DFT results

Formula & Space group & Case & Functional & Remark & Result \\
\hline
Ba2GeP2 & P21/c & - & r²SCAN and r²SCAN+rVV10 & - & highest polar longitudinal frequency 392 cm-1 \\
Zn$_2$CuBa$_2$P$_3$ & No. 194 & at a temperature of 300 K & r2SCAN meta-GGA & - & lattice thermal conductivity (a) 4.3 W/(m K); lattice thermal conductivity (b) 4.3 W/(m K); lattice thermal conductivity (c) 3.3 W/(m K) \\
PbFCl-type yttrium oxychloride & - & at a temperature of 600 K & r2SCAN meta-GGA & - & frequency below which heat is carried (50%) 106 cm-1; frequency below which heat is carried (90%) 449 cm-1 \\
GeNb2O6 & Cc & holes & r²SCAN + spin-orbit coupling & - & highest power factor over relaxation time (300 K) 8.4 ×10¹⁰ W/(m K² s); highest power factor over relaxation time (600 K) 14 ×10¹⁰ W/(m K² s); highest power factor over relaxation time (900 K) 16 ×10¹⁰ W/(m K² s) \\
BiSrBa$_3$O$_6$ & No. 148 & at a temperature of 300 K & r2SCAN meta-GGA & - & frequency below which heat is carried in 100 nm grains (50%) 43 cm-1; frequency below which heat is carried in 100 nm grains (90%) 231 cm-1 \\
MgAgP$_2$O$_7$ & No. 5 & at a temperature of 600 K & r2SCAN meta-GGA & - & frequency below which heat is carried in 100 nm grains (50%) 86 cm-1; frequency below which heat is carried in 100 nm grains (90%) 350 cm-1 \\
HgLiPS$_4$ & No. 82 & - & r2SCAN meta-GGA & - & mean on site force constant (Li) 45 N/m; mean on site force constant (Hg) 67 N/m; mean on site force constant (P) 364 N/m; mean on site force constant (S) 150 N/m \\
IrSbTe & No. 198 & hole-type charge carriers & r²SCAN + spin-orbit coupling & The undoped crystal's own electrons and holes change the coefficient by 10 μV/K or more up to 10¹⁸ per cm³ at 900 K, and the second set's often at heavier doping and lower temperature too. Those values hang on the gap, and on giving electrons and holes the same relaxation time. r2SCAN usually makes a gap too narrow. HSE06 gives these bands a gap of 1.22 eV & highest power factor over relaxation time (300 K) 31 ×10¹⁰ W/(m K² s); highest power factor over relaxation time (600 K) 64 ×10¹⁰ W/(m K² s); highest power factor over relaxation time (900 K) 79 ×10¹⁰ W/(m K² s) \\
erbium orthoferrite (ErFeO$_3$) & No. 62 & at a temperature of 300 K & r²SCAN+U & - & cubic forces at classical thermal displacements percent of harmonic 14; four phonon percent of heat carrying phonons scattering 10; tunnelling percent of conductivity 9 \\
PdNa$_2$S$_2$ & No. 36 & - & r2SCAN meta-GGA & without LO-TO splitting & highest zone-center phonon frequency 330 cm⁻¹ \\
LiBeAs & P4/nmm & electrons & HSE06 + spin-orbit coupling & - & Seebeck coefficient at 300 K (doping 1e+18 per cm³) -400 μV/K; Seebeck coefficient at 300 K (doping 1e+19 per cm³) -209 μV/K; Seebeck coefficient at 300 K (doping 1e+20 per cm³) -66 μV/K; Seebeck coefficient at 300 K (doping 1e+21 per cm³) -68 μV/K \\
beta-Y2Si2O7 & C2/m & at 300 K & r2SCAN meta-GGA & - & median free path (heat carriers) 39 nm; median speed (heat carriers) 3.6 km/s; median lifetime (heat carriers) 9.3 ps \\